Computed values

Calculations on an O atom (bonded to 3 Ga; 3.77 Å from the defect) at interstitial H (charge -1; as a hydroxyl; nearest metals Ga at 2.3 Å, Zn at 2.5 Å, Ga at 2.8 Å, Zn at 2.8 Å and Ga at 2.9 Å) in amorphous multicomponent oxide with In, Ga and Zn cations in a mole ratio of 1:3:2 with HSE06 on r²SCAN geometries (remark: such values missed their lab check; a learned potential made the glass; metals trap two of the electrons, and in HSE06 such forms are almost never as stable as charge +1) yield a quadrupole coupling C_Q of ¹⁷O of 5.49 MHz.
With DFT-r2SCAN, we obtain for an O atom (bonded to 2 In and 1 Ga at 1.84 to 2.15 Å) in low-density a-InGaZnO4 model with ρ = 4.75 g·cm⁻³ (defect-free, melt-quenched sample 2) (remark: such values missed their lab check; a learned potential made the glass) a quadrupole coupling C_Q of ¹⁷O of 5.76 MHz and a field-gradient asymmetry η of 0.40.
With HSE06 on r²SCAN geometries, we obtain for an O atom (bonded to 2 In and 1 Zn; 3.18 Å from the defect) at an O vacancy holding one H (charge +1; as H on metal; the missing O was bonded to 4 In; nearest metals In at 2.0 Å, In at 2.3 Å, In at 2.4 Å, In at 2.4 Å and In at 3.4 Å) in amorphous In-Ga-Zn oxide (In:Ga:Zn = 3:1:2) (remark: such values missed their lab check; a learned potential made the glass; the structure isn't a minimum in HSE06; includes a lasting rearrangement of the glass) a quadrupole coupling C_Q of ¹⁷O of 5.10 MHz.
With HSE06 on r²SCAN geometries, we obtain for an O atom (bonded to 4 Zn; 2.73 Å from the defect) at interstitial H (charge -1; as H on metal; nearest metals Zn at 1.6 Å, Zn at 1.7 Å, Zn at 2.7 Å, Zn at 3.0 Å and Zn at 3.0 Å) in amorphous multicomponent oxide with In, Ga and Zn cations in a mole ratio of 1:3:6 (remark: such values missed their lab check; a learned potential made the glass; usually not the lowest form at this charge) a quadrupole coupling C_Q of ¹⁷O of 2.29 MHz.
With r²SCAN with semicore states, we obtain for an O atom (bonded to 3 Ga at 1.83 to 2.05 Å) in amorphous In-Ga oxide (In:Ga = 1:5) (defect-free, quenched sample 1) (remark: such values missed their lab check; a learned potential made the glass) a quadrupole coupling C_Q of ¹⁷O of 3.71 MHz.
With LAK on r²SCAN geometries, we obtain for an O atom (bonded to 1 In, 1 Ga and 2 Zn at 1.87 to 2.26 Å) in amorphous multicomponent oxide with In, Ga and Zn cations in a mole ratio of 2:1:2 (defect-free, melt-quenched sample 4) (remark: such values missed their lab check; a learned potential made the glass) a quadrupole coupling C_Q of ¹⁷O of 2.05 MHz.
With DFT-r2SCAN, we obtain for an O atom (bonded to 2 In and 2 Zn; 3.39 Å from the defect) at interstitial H (charge -1; as H on metal; nearest metals Zn at 1.8 Å, Zn at 1.9 Å, In at 2.1 Å, Zn at 2.9 Å and Zn at 3.0 Å) in amorphous indium zinc oxide with an atomic In:Zn ratio of 1:3 (remark: such values missed their lab check; a learned potential made the glass; usually not the lowest form at this charge) a quadrupole coupling C_Q of ¹⁷O of 2.20 MHz and a field-gradient asymmetry η of 0.38.
Calculations on an O atom (bonded to 3 Ga; 3.67 Å from the defect) at an O vacancy (charge +2; the missing O was bonded to 3 Ga; nearest metals Ga at 1.9 Å, Ga at 2.0 Å, Ga at 2.1 Å, Ga at 2.7 Å and Ga at 2.9 Å) in a-Ga2O3 with DFT-r2SCAN (remark: such values missed their lab check; a learned potential made the glass) yield a quadrupole coupling C_Q of ¹⁷O of 5.49 MHz and a field-gradient asymmetry η of 0.07.
Calculations on an O atom (bonded to 1 In, 1 Ga and 1 Zn; 3.07 Å from the defect) at an O vacancy holding one H (charge +1; as H on metal; the missing O was bonded to 1 In and 2 Zn; nearest metals Zn at 1.8 Å, Zn at 1.9 Å, In at 2.8 Å, Zn at 2.8 Å and Zn at 3.3 Å) in amorphous multicomponent oxide with In, Ga and Zn cations in a mole ratio of 1:1:2 with DFT-r2SCAN (remark: such values missed their lab check; a learned potential made the glass) yield a quadrupole coupling C_Q of ¹⁷O of 4.40 MHz and a field-gradient asymmetry η of 0.35.
Calculations on an O atom (bonded to 2 Ga and 1 Zn; 2.92 Å from the defect) at an O vacancy holding two H (charge +2; as one H on metal and a hydroxyl; the missing O was bonded to 1 Ga and 3 Zn; nearest metals Zn at 1.8 Å, Zn at 1.9 Å, Zn at 2.1 Å, Ga at 2.4 Å and In at 3.4 Å) in amorphous In-Ga-Zn oxide (In:Ga:Zn = 1:2:1) with LAK on r²SCAN geometries (remark: such values missed their lab check; a learned potential made the glass) yield a quadrupole coupling C_Q of ¹⁷O of 4.64 MHz.
With DFT-r2SCAN, we obtain for an O atom (of a hydroxyl; neighbours In at 2.09 Å (which has 5 O), In at 2.40 Å (4 O), In at 2.49 Å (6 O); H at 0.982 Å; 0.98 Å from the defect) at interstitial H (charge -1; as a hydroxyl; nearest metals In at 2.7 Å, In at 2.8 Å, In at 2.9 Å, In at 3.0 Å and In at 3.1 Å) in a-In2O3 (remark: such values missed their lab check; a learned potential made the glass; it may ionize in a larger cell; metals trap two of the electrons, and in HSE06 such forms are almost never as stable as charge +1; the sign means little, as η is near 1) a quadrupole coupling C_Q of ¹⁷O of -4.67 MHz and a field-gradient asymmetry η of 0.82.
Calculations on an O atom (bonded to 2 In and 2 Zn at 1.89 to 2.57 Å) in amorphous multicomponent oxide with In, Ga and Zn cations in a mole ratio of 5:1:6 (defect-free, melt-quenched sample 4) with DFT-r2SCAN (remark: such values missed their lab check; a learned potential made the glass) yield a quadrupole coupling C_Q of ¹⁷O of -2.30 MHz and a field-gradient asymmetry η of 0.70.
With LAK on r²SCAN geometries, we obtain for an O atom (bonded to 1 In and 2 Ga; 2.94 Å from the defect) at an O vacancy holding one H (charge +1; as H on metal; the missing O was bonded to 3 In; nearest metals In at 2.0 Å, In at 2.1 Å, In at 2.2 Å, In at 3.2 Å and Ga at 3.6 Å) in amorphous multicomponent oxide with In, Ga and Zn cations in a mole ratio of 3:1:1 (remark: such values missed their lab check; a learned potential made the glass) a quadrupole coupling C_Q of ¹⁷O of 4.01 MHz.
With DFT-r2SCAN, we obtain for an O atom (bonded to 1 In and 3 Zn; 3.05 Å from the defect) at an O vacancy holding two H (charge 0; as two H on metals; the missing O was bonded to 1 In and 2 Zn; nearest metals Zn at 2.2 Å, In at 2.2 Å, Zn at 2.4 Å, In at 2.9 Å and Zn at 3.2 Å) in amorphous multicomponent oxide with In, Ga and Zn cations in a mole ratio of 2:1:3 (remark: such values missed their lab check; a learned potential made the glass; the sign means little, as η is near 1) a quadrupole coupling C_Q of ¹⁷O of -1.60 MHz and a field-gradient asymmetry η of 0.99.
With HSE06 on r²SCAN geometries, we obtain for an O atom (bonded to 2 In and 1 Ga; 2.70 Å from the defect) at interstitial H (charge +1; as a hydroxyl; nearest metals In at 2.6 Å, In at 2.7 Å, In at 2.7 Å, Ga at 2.9 Å and In at 3.0 Å) in amorphous multicomponent oxide with In, Ga and Zn cations in a mole ratio of 10:1:1 (remark: such values missed their lab check; a learned potential made the glass) a quadrupole coupling C_Q of ¹⁷O of 6.76 MHz.
With DFT-r2SCAN, we obtain for an O atom (bonded to 3 In at 2.06 to 2.10 Å) in amorphous indium gallium oxide with an atomic In:Ga ratio of 3:1 (defect-free, melt-quenched sample 4) (remark: such values missed their lab check; a learned potential made the glass) a quadrupole coupling C_Q of ¹⁷O of 4.43 MHz and a field-gradient asymmetry η of 0.29.